DFT results

formula  symmetry  case  method  result
AlCu  R-3m  -3% biaxial strain in the (0001) plane  optB88-vdW  DOS within ~0.2 eV of EF 0.324 states/eV per atom; ⟨vF⟩ 8.902 10⁵ m/s; energy relative to the unstrained structure 15.18 meV per atom; average in-plane stress (tensile positive) -6.433 GPa
ordered Ge0.75Si0.25  P3m1  -  DFT (PBE)  cell volume per atom 23 Å^3/atom